DFT results

Q: What does HSE06 give for tetragonal TiBa<sub>2</sub>Ge<sub>2</sub>O<sub>8</sub> (#100)?
A: The electronic permittivity is 3.12, the refractive index is 1.77, the birefringence is 0.020, the reflectance below the gap is 0.077 and the electronic polarisability is 20.4 Å³ per formula unit.

Task: estimate the r2SCAN+U and HSE06 result for monoclinic Ti<sub>2</sub>CrBa<sub>3</sub>O<sub>9</sub> (#12) (remark: has imaginary modes).
Answer: electronic permittivity 5.85, refractive index 2.42, birefringence 0.114, reflectance below the gap 0.172, electronic polarisability 27.8 Å³ per formula unit and highest polar longitudinal frequency 742 cm-1

Task: estimate the r2SCAN result for orthorhombic CuLuSrSe<sub>3</sub> (#63).
Answer: electronic permittivity 6.74, ionic permittivity 8.61, refractive index 2.60, birefringence 0.174, reflectance below the gap 0.197 and electronic polarisability 22.4 Å³ per formula unit

Task: estimate the HSE06 result for brownmillerite Al<sub>2</sub>Ca<sub>2</sub>O<sub>5</sub>.
Answer: electronic permittivity 3.10, refractive index 1.76, birefringence 0.010, reflectance below the gap 0.076 and electronic polarisability 9.98 Å³ per formula unit

Q: What does r2SCAN and r2SCAN+rVV10 give for rhombohedral P<sub>2</sub>TeS<sub>6</sub> (#146)?
A: The electronic permittivity is 7.79, the ionic permittivity is 15.3, the refractive index is 2.79, the birefringence is 0.742, the reflectance below the gap is 0.223 and the electronic polarisability is 35.2 Å³ per formula unit.

Q: What does HSE06 give for orthorhombic CuGeO<sub>3</sub>?
A: The electronic permittivity is 3.49, the refractive index is 1.87, the birefringence is 0.148, the reflectance below the gap is 0.092 and the electronic polarisability is 6.33 Å³ per formula unit.
Measurements on it find an electronic permittivity of 3.5 (along x, axis labelled x in source).

Task: estimate the r2SCAN result for Mg2C (Fm-3m).
Answer: electronic permittivity 7.76, ionic permittivity 7.38, refractive index 2.78, birefringence 0.000, reflectance below the gap 0.222 and electronic polarisability 6.59 Å³ per formula unit

Task: estimate the HSE06 result for triclinic Sm<sub>3</sub>BO<sub>3</sub>S<sub>3</sub> (#2).
Answer: electronic permittivity 5.17, refractive index 2.27, birefringence 0.064, reflectance below the gap 0.151 and electronic polarisability 24.1 Å³ per formula unit

Task: estimate the HSE06 result for orthorhombic Mn<sub>2</sub>Sr<sub>2</sub>O<sub>5</sub> (#55).
Answer: electronic permittivity 4.88, refractive index 2.21, birefringence 0.044, reflectance below the gap 0.142 and electronic polarisability 15.3 Å³ per formula unit

Q: What does r2SCAN and r2SCAN+rVV10 give for cubic Cd<sub>7</sub>MgTe<sub>8</sub> (#216)?
A: The electronic permittivity is 7.08, the ionic permittivity is 2.87, the refractive index is 2.66, the birefringence is 0.000, the reflectance below the gap is 0.206 and the electronic polarisability is 88.1 Å³ per formula unit.

Task: estimate the r2SCAN result for monoclinic ZrBaGeO<sub>5</sub> (#15).
Answer: electronic permittivity 3.70, ionic permittivity 16.1, refractive index 1.92, birefringence 0.080, reflectance below the gap 0.100 and electronic polarisability 13.6 Å³ per formula unit

Task: estimate the r2SCAN result for La4As2O4S5 (P1).
Answer: electronic permittivity 5.76, ionic permittivity 12.0, refractive index 2.40, birefringence 0.163, reflectance below the gap 0.169 and electronic polarisability 46.3 Å³ per formula unit

Task: estimate the r2SCAN result for rhombohedral BiY<sub>3</sub>O<sub>6</sub> (#148).
Answer: electronic permittivity 4.35, ionic permittivity 21.7, refractive index 2.09, birefringence 0.020, reflectance below the gap 0.124 and electronic polarisability 19.6 Å³ per formula unit

Task: estimate the r2SCAN result for triclinic SrAl<sub>2</sub>P<sub>4</sub>O<sub>14</sub> (#2).
Answer: electronic permittivity 2.64, ionic permittivity 6.21, refractive index 1.63, birefringence 0.030, reflectance below the gap 0.057 and electronic polarisability 20.2 Å³ per formula unit

Task: estimate the HSE06 result for CaTaAsO6 (P-31c).
Answer: electronic permittivity 3.57, refractive index 1.89, birefringence 0.269, reflectance below the gap 0.095 and electronic polarisability 12.3 Å³ per formula unit

Q: What does HSE06 give for Bi12RuO20 (I23)?
A: The electronic permittivity is 5.76, the refractive index is 2.40, the birefringence is 0.000, the reflectance below the gap is 0.169 and the electronic polarisability is 78.5 Å³ per formula unit.

Task: estimate the HSE06 result for monoclinic Ti<sub>2</sub>VO<sub>10</sub>P<sub>2</sub> (#14).
Answer: electronic permittivity 4.16, refractive index 2.04, birefringence 0.196, reflectance below the gap 0.117 and electronic polarisability 21.5 Å³ per formula unit

Task: estimate the HSE06 result for cubic K<sub>3</sub>Sb.
Answer: electronic permittivity 5.95, refractive index 2.44, birefringence 0.000, reflectance below the gap 0.175 and electronic polarisability 21.9 Å³ per formula unit

Task: estimate the r2SCAN+U and HSE06 result for NiSnO3 (R3c).
Answer: electronic permittivity 4.28, ionic permittivity 6.15, refractive index 2.07, birefringence 0.022, reflectance below the gap 0.121 and electronic polarisability 6.88 Å³ per formula unit

Task: estimate the HSE06 result for pyrochlore Mn<sub>2</sub>Y<sub>2</sub>O<sub>7</sub>.
Answer: electronic permittivity 6.14, refractive index 2.48, birefringence 0.000, reflectance below the gap 0.181 and electronic polarisability 18.4 Å³ per formula unit

Q: What does r2SCAN give for monoclinic NdK<sub>2</sub>P<sub>5</sub>O<sub>15</sub> (#9)?
A: The electronic permittivity is 2.50, the ionic permittivity is 4.92, the refractive index is 1.58, the birefringence is 0.019, the reflectance below the gap is 0.050 and the electronic polarisability is 25.8 Å³ per formula unit.

Task: estimate the r2SCAN result for triclinic Ta<sub>2</sub>LaSrO<sub>3</sub>N<sub>3</sub> (#1).
Answer: electronic permittivity 7.17, ionic permittivity 96.0, refractive index 2.68, birefringence 0.343, reflectance below the gap 0.208 and electronic polarisability 21.3 Å³ per formula unit

Q: What does HSE06 give for half-Heusler TiPtGe (F-43m)?
A: The electronic permittivity is 16.0, the refractive index is 4.00, the birefringence is 0.000, the reflectance below the gap is 0.360 and the electronic polarisability is 10.5 Å³ per formula unit.

Task: estimate the HSE06 result for hexagonal Sr<sub>3</sub>Ba<sub>3</sub>As<sub>4</sub>P<sub>2</sub> (#189).
Answer: electronic permittivity 7.16, refractive index 2.68, birefringence 0.593, reflectance below the gap 0.208 and electronic polarisability 62.2 Å³ per formula unit

Task: estimate the r2SCAN+U and PBEsol+U result for spinel Sc<sub>2</sub>FeS<sub>4</sub>.
Answer: electronic permittivity 8.07, ionic permittivity 9.12, refractive index 2.84, birefringence 0.000, reflectance below the gap 0.230 and electronic polarisability 24.7 Å³ per formula unit

Task: estimate the r2SCAN result for monoclinic SrSO<sub>3</sub> (#11).
Answer: electronic permittivity 2.98, ionic permittivity 5.56, refractive index 1.73, birefringence 0.071, reflectance below the gap 0.071 and electronic polarisability 6.71 Å³ per formula unit

Q: What does r2SCAN+U and HSE06 give for rhombohedral MnSO<sub>3</sub> (#148)?
A: The electronic permittivity is 3.08, the ionic permittivity is 5.39, the refractive index is 1.76, the birefringence is 0.007, the reflectance below the gap is 0.075 and the electronic polarisability is 6.33 Å³ per formula unit.

Task: estimate the HSE06 result for HgBeTe2 (Pmc21).
Answer: electronic permittivity 8.63, refractive index 2.94, birefringence 0.098, reflectance below the gap 0.242 and electronic polarisability 19.1 Å³ per formula unit

Q: What does r2SCAN give for Cu2HgSiS4 (Pmn21)?
A: The electronic permittivity is 8.08, the ionic permittivity is 4.44, the refractive index is 2.84, the birefringence is 0.166, the reflectance below the gap is 0.230 and the electronic polarisability is 25.8 Å³ per formula unit.

Q: What does HSE06 give for hexagonal Nb<sub>6</sub>Ba<sub>3</sub>Si<sub>4</sub>O<sub>26</sub> (#189)?
A: The electronic permittivity is 3.95, the refractive index is 1.99, the birefringence is 0.174, the reflectance below the gap is 0.109 and the electronic polarisability is 64.8 Å³ per formula unit.

Task: estimate the HSE06 result for orthorhombic AlYSr<sub>2</sub>S<sub>5</sub> (#36).
Answer: electronic permittivity 4.72, refractive index 2.17, birefringence 0.060, reflectance below the gap 0.137 and electronic polarisability 28.6 Å³ per formula unit

Task: estimate the HSE06 result for monoclinic Ga<sub>2</sub>Se<sub>2</sub>S (#9).
Answer: electronic permittivity 6.14, refractive index 2.48, birefringence 0.077, reflectance below the gap 0.180 and electronic polarisability 18.1 Å³ per formula unit